EuLiAs (space group P-6m2) by r²SCAN+rVV10 -> bulk modulus B 47 GPa
TiRaO3 (space group R3m) by r²SCAN -> theoretical density 7.69 g/cm³, signed distance to the hull of all other phases (positive above) -17 meV/atom, cohesive energy (E_coh) 6.22 eV/atom
chalcopyrite CuAlSe2 (space group I-42d) by DD-r²SCANH with spin-orbit coupling -> theoretical band gap 2.60 eV; vs observed: band gap = 2.6 eV
MnTc2B3 (space group Pnma) by r²SCAN -> mean atomic volume 9.5 Å^3/atom